First-principles data

## In4AlGaSe3S3 in No. 8
PBE+D3(BJ) results
lattice constant a: 11.29 Å
lattice constant b: 3.899 Å
lattice constant c: 13.66 Å
density: 5.247 g/cm³
mean distance to the nearest neighbour: 2.543 Å
β of the conventional cell: 110.7 °

## V-Mn-Zn compound VMnZn6 in No. 123
DFT (PBEsol) results
remark: doubtful
lattice constant a: 3.772 Å
lattice constant c: 7.378 Å
density: 7.879 g/cm³
mean distance to the nearest neighbour: 2.629 Å
shortest distance from Mn to its first shell of neighbours: 2.620 Å
longest distance from Mn to its first shell of neighbours: 2.667 Å

## zirconium titanium niobium nitride ZrTiNbN3 in No. 156
DFT (PBEsol) results
lattice constant a: 3.097 Å
lattice constant c: 7.598 Å
density: 7.208 g/cm³
mean distance to the nearest neighbour: 2.170 Å
shortest distance from Ti to its first shell of neighbours: 2.121 Å
longest distance from Ti to its first shell of neighbours: 2.151 Å

## potassium gadolinium molybdenum oxide KGdMo2O6 in No. 123
DFT (PBE) results
lattice constant a: 3.983 Å
lattice constant c: 7.880 Å
density: 6.433 g/cm³
mean distance to the nearest neighbour: 2.134 Å